DFT results

* H-covered diamond(111), neutral P atom on C's site, 0.88 nm² cell: r²SCAN+rVV10 (remark: a carrier lies partly on the slab's underside) mean length of the P atom's bonds to the host (in the top atomic layer) 1.80 Å, mean length of the P atom's bonds to the host (in the top atomic layer, without that site's H) 1.78 Å
* a-InGaZnO4 at a low density of 5.24 g/cm³, Zn atom (neighbours O at 1.96, 2.00, 2.01 and 2.06 Å; nearest metal In at 3.00 Å; 5.05 Å from the defect) at an O vacancy holding one H (charge 0; as H on metal; the missing O was bonded to 2 In and 1 Ga; nearest metals Ga at 1.9 Å, In at 2.3 Å, In at 2.4 Å, In at 2.9 Å and Ga at 3.2 Å): HSE06 on r²SCAN geometries (remark: not checked against measurements; a learned potential made the glass; the isotropic part lacks core polarization; this form is never the stable one in HSE06) isotropic HFCC of ⁶⁷Zn 27.4 MHz, principal ⁶⁷Zn HFCC (smallest in magnitude) 26.2 MHz, intermediate-magnitude principal component of the zinc-67 hyperfine interaction 26.4 MHz, principal ⁶⁷Zn hyperfine coupling constant of largest magnitude 29.7 MHz
* SiH3N(CH3)2* → SiH2N(CH3)2* + H* on the Si-terminated MnP-type RhSi(011) surface (b < a < c setting) with 12.6 Si nm⁻² preadsorbed, supercell area of 1.58 nm²: RPBE//rev-vdW-DF2 (remark: the search may have missed a lower arrangement of the layer) TS energy vs. gas-phase reactant 0.81 eV
* amorphous SiO2 slab bearing 4.1 OH per square nanometer of surface, band of the Si-O stretch of OH bonded to Si (mixed with the symmetric Si-O stretch of OH bonded to Si; motion of the slab's own bonds; the 3rd highest in wavenumber of 3 such; one mode per cell) at the reacting site after the step O-H* + SiMe3Cl → O-SiMe3* + HCl, 1.5 nm² surface cell: DFT-PBEsol (remark: not checked against measurements; one small patch, and a learned potential made the glass; the product may have lower forms; rough, from few k-points) sum of the two in-plane components of the infrared intensity per cell 57 km/mol